| Crystal | Symmetry | System | Theory | Remark | Result |
|---|---|---|---|---|---|
| amorphous InGaZnO₄ surface carrying 6.9 × 10¹⁴ OH/cm² | - | band of the Ga-O stretch of OH bonded to two Ga (the higher in wavenumber of 2 such; one mode per cell) at the reacting site after the step O-GaMe2* + H2O → O-GaMe(OH)* + CH4 (earlier: GaMe3 binds at O-H and loses Me as CH4), slab model with a cell area of 1.2 nm² | r2SCAN+rVV10 | not checked against measurements; one small patch, and a learned potential made the glass; the product may have lower forms | integrated IR absorption intensity per cell, polarised along the surface normal 0.5 km/mol |
| excess Ru atom in non-crystalline GeO₂ | - | charge state +2, E_F at midgap, averaged over the lowest-energy site of each cell | DD-PBE0 on r2SCAN geometries | not checked against measurements; a learned potential made the glass | solution energy relative to a free ruthenium atom -4.13 eV |
| zinc-blende BP | F-43m | interstitial Si, neutral | HSE06 (partly with r2SCAN force constants) + T-matrix | not checked against measurements; from a small supercell, whose images affect the defect strongly | frequency of the lowest phonon-scattering resonance, sharp or broad, determined from scattering phase shifts 4.9 THz |
| HfI₄* + H* → HfI₃* + HI* on the Si-terminated HfSi(210) surface (b < c < a) | - | - | r2SCAN+rVV10//rev-vdW-DF2 | the same calculation in rev-vdW-DF2 missed its lab check | activation barrier with respect to the separately adsorbed reactants 2.11 eV |
| interstitial H near the interface of amorphous Y2O3 on amorphous SiO2 | - | 1.3 Å into the amorphous SiO2 from interface 1, bonded to 1 O at charge +1, bonded to 1 Si at charge -1 | HSE | one site in one model; a metastable level; includes a wider rearrangement of the stack; not converged with the cell's size; this method missed its lab check | Fermi level above the amorphous Y₂O₃ VBM at which charge states 0 and -1 have equal formation energy 0.76 eV; energy from the 0/-1 transition level up to the amorphous Y₂O₃ CBM 4.39 eV; Fermi level above the amorphous SiO₂ VBM at which charge states 0 and -1 have equal formation energy 2.18 eV; energy from the 0/-1 transition level up to the amorphous SiO₂ CBM 5.29 eV |
| pristine Mo(110) | - | surface Mo atom (bonded to 10 Mo, and to Cl and Si of the adsorbate; 0.1 Å above the adsorbate-free surface's top heavy atom; one of 3 alike) beside reacted SiMeCl3 (split into CH3Si (on Mo) and 3 × Cl (on Mo)), areal coverage of 0.89 per square nanometer | PBEsol ΔSCF on r2SCAN+rVV10 geometries | its lab check passed, but had no case like this; other products may be lower | E_B(Mo 3d5/2) (E_F = 0, calibrated to one experimental line) 227.86 eV; molybdenum 3d5/2 core-electron binding energy shift (ΔCEBE) from the same level in the substrate -0.04 eV |
| (Na, Ta) co-substituted perovskite SrTiO₃ (1 Na on Sr sites and 1 Ta on Ti sites per 8 formula units) | - | single SQS supercell, relaxed to zero stress, Cm symmetry, pseudocubic lattice with a ≤ b ≤ c, monodomain at 0 K, strain clamped | GGA-PBEsol | the same calculation in r2SCAN+rVV10 missed its lab check; a very soft mode makes the permittivity uncertain along one axis; the cell is polar, so this may be a frozen ferroelectric's response; omits the quantum motion that keeps real SrTiO3 non-polar | mean static dielectric constant ε_0 135; static ε_r (E ∥ a) 124; static dielectric tensor component ε_bb 141; zero-frequency relative permittivity for E ∥ c 141 |
| Zr substituting for Al at the (101)[010] symmetric tilt grain boundary in θ-CuAl2 | - | substituting for Al 2.5 Å from the boundary plane, one solute atom per 0.92 nm² | r²SCAN | not checked against measurements; a lower structure of the clean boundary exists | impurity segregation energy with respect to a substitutional lattice site in bulk CuAl₂ (negative if bound) -0.07 eV |
| otherwise H-covered Ge(001)-2×1 | - | reaction SiHCl3(g) → SiHCl2* + Cl* (dissociative adsorption; SiHCl2 goes to the Ge atom and Cl to the B atom) at the two atoms of one dimer (bare Ge and bare B), 2.56 nm² cell | rev-vdW-DF2//r2SCAN+rVV10 | not checked against measurements | binding energy before reaction (negative if bound) -0.35 eV; reaction energy ΔE, separated reactants → product, at the most favorable site found -1.59 eV |
| gaseous SnMeBr2 | - | name: dibromo(methyl)tin | binary-encounter-Bethe (BEB) theory on G0W0 levels//ωB97X-D3(BJ) | not checked against measurements | total electron impact ionisation cross-section at 10 eV 0.168 Å²; total electron impact ionisation cross-section at 12 eV 1.21 Å²; total electron impact ionisation cross-section at 15 eV 3.94 Å²; total electron impact ionisation cross-section at 20 eV 8.13 Å²; total electron impact ionisation cross-section at 30 eV 13.1 Å²; total electron impact ionisation cross-section at 50 eV 16.1 Å² |
| wurtzite GaN | P63mc | Li on Ga's site next to Zn on Ga's site, net spin 1 μB at charge 0 and 2 μB at charge -1, in a metastable form at charge -1 | r²SCAN | the spin is unsure; such values missed their lab check | reorganisation energy λ for q = 0, starting at the q = -1 equilibrium geometry 0.92 eV; Huang-Rhys parameter for charge state 0, from the relaxed geometry of charge state -1 33; effective mode energy in charge state 0, one-dimensional 0/-1 configuration coordinate 25 meV; effective mode energy in charge state -1, one-dimensional 0/-1 configuration coordinate 27 meV; full width at half maximum of the emission band at 0 K for hole capture at charge -1 0.41 eV |
| pre-reactive complex in the gas-phase reaction of RhF₆ with CH₃CH(CH₃)OH forming Rh(CH₃CH(CH₃)O)F₅ and HF | - | total spin 3/2 | ωB97X-D3(BJ) | - | entropy relative to the separated reactants at 298 K and 1 bar -135.8 J/(mol K); net Hirshfeld charge on the first reactant moiety -0.48 e; N_α − N_β on the first reactant fragment 2.00 |
| amorphous Si₄₀C₄₄H₆₀ (SiC:H, [H] = 42 at.%) | - | reaction Si-H + CH3OH → Si-OCH3 + H2 of one molecule with one Si-H bond, H bound to 1 Si is displaced from Si with 1 H and 3 C ligands, at a single representative 1.48 Å bond | transition-state theory on r2SCAN+rVV10 | not checked against measurements; the glass is a bond-switching model; may be several orders of magnitude too high; no tunnelling or back reaction | log10(k/s⁻¹) at 25 °C, with the molecule already next to the bond -27.6; log10 of the reaction rate per bond in s⁻¹ at 25 °C, in equilibrium with the gas at 1 bar -36.9 |
| α-quartz SiO₂ | P3₂21 | Ga_Si–Zr_Si pair, total magnetic moment 2 μB for q = +1 and 1 μB for q = 0, metastable configuration at q = +1 | DD-r2SCAN | the same atoms are lower as another defect | mass-weighted structural difference ΔQ = (Σ m_i ΔR_i²)^½ between charge states +1 and 0 3.57 amu^½ Å; maximum displacement of any atom between the q = +1 and q = 0 geometries 0.32 angstrom |
| Ir | Fm-3m | cleavage through a sheet of In on Ir sites in the (111) plane, 3.91 In per nm² or 1 per 4 primitive cells of the plane, neutral cell, cut between atomic planes 2.22 Å apart | RPBE on rescaled r2SCAN geometries | not checked against measurements | relaxed cleavage energy (sum over both faces) 3.20 J/m2 |
| the reaction Co(cyclo[C(CHCH3)CHCHCHCH])(EtCp)* → Co(EtCp)* + cyclo[C(CHCH3)CHCHCHCH]* on Si-terminated CoSi2(111) precovered with 16.1 Si per nm² | - | 1.49 nm² cell | optB88-vdW//rev-vdW-DF2 | this method puts whole depositions too far uphill | reaction energy for separately adsorbed reactants and products -1.27 eV |
| gas-phase ion-pair formation e⁻ + LaCp2Br → LaCpBr⁺ + Cp⁻ + e⁻ | - | - | r2SCAN-D4//ωB97X-D3(BJ) | not checked against measurements | thermodynamic energy threshold E_thr at 0 K 7.70 eV |
| aqueous conversion of [Hf(C5H9NO2)(OH)4(H2O)] (octahedral, singlet, ligand bound by 1 carboxyl O, protonated at amine N) to [Hf(C5H8NO2)(OH)3(H2O)2] (pentagonal bipyramidal, singlet, ligand bound by 1 amine N and 1 carboxyl O) | - | balanced by liquid water; ligand, in any protonation state: L-prolinate | LC-ωPBE-D3(BJ)/SMD//B3LYP-D4 with no outer waters | not checked against measurements | change in standard Gibbs free energy at 25 °C 15.5 kJ mol⁻¹ |
| amorphous In-Ga-Zn-O (In:Ga:Zn = 4:1:1) | - | O atom (bonded to 2 In and 1 Ga; 3.90 Å from the defect) at interstitial H (charge -1; as a hydroxyl; nearest metals In at 2.6 Å, In at 2.7 Å, In at 2.8 Å, Zn at 3.2 Å and In at 3.2 Å) | HSE06 on r2SCAN geometries | such values missed their lab check; a learned potential made the glass; it may ionize in a larger cell; metals trap two of the electrons, and in HSE06 such forms are almost never as stable as charge +1 | C_Q(¹⁷O) 5.68 MHz |
| regular zirconium-oxygen bond near the interface of amorphous ZrO₂ on amorphous Al₂O₃ | - | 1.3 Å into the amorphous ZrO2 from interface 1, total charge 0, reaction: Zr-O + H2 → Zr-H + H-O | RPBE | one path at one site in one model; not checked against measurements | activation barrier in the forward direction 0.39 eV; reverse activation energy 0.70 eV; reaction energy (negative = exothermic) -0.31 eV |
| amorphous La₂Si₂O₇ network | - | reaction Si-O + NH3 → Si-NH2 + H-O of one molecule with one Si-O bond, local geometry of one site picked for a low-energy final state: 1.64 Å bond from the attacked Si (4 O ligands) to the leaving O (bound to 1 Si and 2 La, angles to the bond 86° and 165°) | r2SCAN+rVV10 | barely checked against measurements; a learned potential made the glass; other bonds change too; probably about 0.2 eV too low, to judge by coupled cluster on molecules; the search is unsure in glasses with a metal; includes the molecule's move from another atom, where it may react more easily | activation energy E_a from the lowest-energy pre-reaction state at the bond 2.80 eV |
| gas-phase dissociative electron attachment e⁻ + NbHEt4 → NbEt4 + H⁻ | - | - | B2GP-PLYP-D3(BJ)//ωB97X-D3(BJ) | not checked against measurements | thermodynamic energy threshold E_thr at 0 K 1.84 eV |
| a Ge vacancy near the interface of SiO2 on relaxed Si0.25Ge0.75(001) | - | 3.3 Å into the Si0.25Ge0.75 from interface 2, at a site bonded to 3 Ge + 1 Si | HISS | one site in one model; a metastable level in HSE06; the defect moves or rebonds away from this site; its rebonding leaves an atom further out short of a bond; not converged with the cell's size; the same calculation in HSE06 missed its lab check | thermodynamic charge transition level ε(-3/-4) referenced to the Si₀.₂₅Ge₀.₇₅ valence band maximum 0.81 eV |
| baddeleyite (ZrO₂) | - | F_O–N_O pair, charge -1, spin 1/2, on the O site with 4 Zr at a mean 2.21 Å and the O site with 3 Zr at a mean 2.09 Å, about C1 symmetry, nucleus: Zr with 7 O at 2.08 to 2.26 Å, 3.24 Å from the atom with the most spin | r2SCAN on HSE06 geometries | hardly checked against measurements for such a metal; much of the isotropic part may be the PAW potential's error; the isotropic part is numerically unsure by about 3 MHz; the orbital term is left out, and may be large; the isotropic part lacks core polarization; in a test radical the isotropic part was over 25% off the all-electron value | ⁹¹Zr isotropic hyperfine coupling constant 28.5 MHz |
| the aqueous cleavage of the Si-O bond of Si(OSiH3)(OH)2-OSiH3 (a cluster model of SiO2) by OH⁻ | - | no further explicit waters, etchant at 1 mol/L, associative path | LC-ωPBE-D3(BJ)/SMD//B3LYP-D4 | this method missed its lab check; with so few waters the barrier may be far off | free energy of activation ΔG_act (25 °C, max. rise from reactants or any prior minimum) 61.3 kJ mol⁻¹; common logarithm of the transition-state theory (TST) rate per bond per second in 1 molar etchant at 25 °C 2.0 |
| Si on Al's site near the interface of amorphous Al2O3 on amorphous InGa3Zn2O8 | - | 5.0 Å into the amorphous Al2O3 from interface 2, at a site bonded to 5 O, Fermi level at the VBM of amorphous InGa3Zn2O8, against Si and fcc Al | HSE | one site in one model; a hybrid's energy for a metal is a doubtful reference; not checked against measurements | ΔE_f, charge state +1 -1.22 eV |
| amorphous In-Zn oxide (In:Zn = 1:1) | - | O atom (neighbours Zn at 1.95 Å (which has 4 O), In at 2.07 Å (5 O), In at 2.14 Å (6 O), In at 2.25 Å (5 O); 2.55 Å from the defect) at an O vacancy (charge 0; the missing O was bonded to 3 In and 1 Zn; nearest metals Zn at 1.6 Å, In at 2.0 Å, In at 2.0 Å, In at 2.9 Å and In at 3.1 Å), 1 eV broadening, energy scale calibrated to ZnO's measured peak | r2SCAN with half a core hole | not checked against measurements; a learned potential made the glass | O K-edge XAS peak cross-section (1st of 4 peaks) 0.87 Mb; peak absorption cross section at the oxygen K edge (2nd peak out of 4) 1.24 Mb; peak absorption cross section σ_peak at the oxygen K edge (3rd peak out of 4) 0.65 Mb; cross section at the 4th of 4 maxima in the O K-edge XANES 0.47 Mb |
| cubic BN (F-43m) with a 3.12% C fraction on the B sublattice (2.7×10²¹ cm⁻³) | - | neutral dopants in a periodic supercell, lattice constants fixed at the undoped r2SCAN values, 3m site symmetry, without SOC | HSE06 on r2SCAN geometries | not checked against measurements; the valence band edge is ill-defined | computed mean position of the majority-spin C p level in the band gap with respect to the valence band top 3.56 eV; computed lowest energy of the majority-spin C p-like state in the forbidden gap, measured from the valence-band maximum 3.48 eV; computed top of the majority-spin C p level in the gap above the valence band edge 3.67 eV; occupied fraction of the majority-spin C p-derived defect level in the energy gap 100 %; C-projected weight of the majority-spin C p level within the bandgap 46 % |
| bare wurtzite ZnO(10-10) | - | reaction BCl3 → BCl2* + Cl* (dissociative adsorption), computational cell spanning 1.34 nm^2 | r2SCAN+rVV10 | - | computed gap between the highest occupied and lowest unoccupied levels of the unreacted thin slab (surface states included) 1.23 eV; computed thin-slab band gap including surface states at the transition state 1.27 eV; computed HOMO–LUMO gap of the thin slab with adsorbed reaction products (including surface states) 1.27 eV |
| gaseous Hf(NMe2)2(OiPr) | - | name: bis(dimethylamido)(isopropoxo)hafnium | binary-encounter-Bethe (BEB) theory on G0W0 levels//ωB97X-D3(BJ) | not checked against measurements | total electron impact ionisation cross-section at 8 eV 0.735 Å²; total electron impact ionisation cross-section at 10 eV 1.90 Å²; total electron impact ionisation cross-section at 12 eV 3.47 Å²; total electron impact ionisation cross-section at 15 eV 6.77 Å²; total electron impact ionisation cross-section at 20 eV 14.1 Å²; total electron impact ionisation cross-section at 30 eV 24.3 Å² |
| TiN(111) with the next N layer sites fully taken by O and one third of the O capped with H | - | band of the bend of OH bonded to three Ti (4 modes per cell) at the reacting site after the step O-H* + MoO2Cl2 → O-MoO2Cl* + HCl, slab model with a cell area of 0.9 nm² | GGA-PBEsol | not checked against measurements; an idealized termination; the product may have lower forms | integrated IR absorption intensity per cell, polarised along the surface normal 17 km/mol |
| ZrCl₄ adsorbed at the bare (110) facet of GaP | - | associative (non-dissociative) adsorption at 0.80 nm⁻² | rev-vdW-DF2//r2SCAN+rVV10 | the same calculation in r2SCAN+rVV10 missed its lab check | adsorbate binding energy E_b (more negative = stronger binding) -1.25 eV |